First-principles data

[DFT-r2SCAN] NaGe2N3 (Cmc21), for T = 600 K: lattice thermal conductivity (κ_l) along [100] = 11 W/(m K), lattice thermal conductivity along the b axis = 14 W/(m K), lattice thermal conductivity κ_l in the c direction = 14 W/(m K)
[r²SCAN + SOC] clinopyroxene ZnSiO3, free holes: Seebeck coefficient (1e+18 cm⁻³ doping, 600 K) = 814 uV/K, Seebeck coefficient (1e+19 cm⁻³ doping, 600 K) = 615 uV/K, Seebeck coefficient (1e+20 cm⁻³ doping, 600 K) = 418 uV/K, Seebeck coefficient (1e+21 cm⁻³ doping, 600 K) = 227 uV/K